amorphous 65HfO2-35TiO2 (mol%) by r²SCAN+rVV10 (remark: a learned potential made the glass) => c_v (harmonic, 500 K) 0.402 J/g·K, c_v (harmonic, 600 K) 0.417 J/g·K
amorphous Hf60Al40 oxynitride with 50% N by r²SCAN+rVV10 (remark: a learned potential made the glass) => c_v (harmonic, 500 K) 0.379 J/g·K, c_v (harmonic, 600 K) 0.395 J/g·K
amorphous 91.3HfO2-8.7Nb2O5 (mol%) by r²SCAN+rVV10 (remark: a learned potential made the glass) => c_v (harmonic, 100 K) 0.122 J/g·K, c_v (harmonic, 150 K) 0.183 J/g·K, c_v (harmonic, 200 K) 0.231 J/g·K, c_v (harmonic, 250 K) 0.266 J/g·K, c_v (harmonic, 300 K) 0.293 J/g·K, c_v (harmonic, 400 K) 0.327 J/g·K
amorphous 79SiO2-21TiO2 (mol%) by r²SCAN+rVV10 (remark: a learned potential made the glass; the cells have voids) => c_v (harmonic, 500 K) 0.928 J/g·K, c_v (harmonic, 600 K) 0.986 J/g·K